Ta2FeGa3 in P6_3/mmc / r2SCAN meta-GGA / unscreened Drude plasma frequency ħω_p: 2.60 eV / lowest plasmon frequency: 18.46 eV / absorptance averaged over the solar spectrum in the opaque limit: 46 % / visible transmittance T_vis at a film thickness of 10 nm: 24 % / width of the hyperbolic region: 0.00 eV / average imaginary part of the interband relative permittivity (800–2500 nm): 38
AgAl7 in P-1 / r2SCAN meta-GGA / unscreened Drude plasma frequency ħω_p: 8.94 eV / lowest unscreened intraband plasma energy over electric-field directions: 8.80 eV / lowest plasmon frequency: 15.65 eV / plasmonic quality factor −ε_1/ε_2 at 633 nm: 1.1 / absorptance averaged over the solar spectrum in the opaque limit: 13 % / visible transmittance T_vis at a film thickness of 10 nm: 9 %